{"formula": "cubic ZrO2", "xc": "RPA@r2SCAN", "energy difference ΔE with respect to the Pbcn phase [meV atom⁻¹]": 2.58}
{"formula": "fluorite-type SnO2", "sg": "Fm-3m", "xc": "RPA@r2SCAN", "energy difference ΔE with respect to the Pbcn phase [meV atom⁻¹]": 270.5}
{"formula": "CO2", "sg": "Fm-3m", "xc": "r2SCAN", "remark": "doubtful: it includes the strain energy of another functional's geometry", "energy difference ΔE with respect to the Pbcn phase [meV atom⁻¹]": 3877}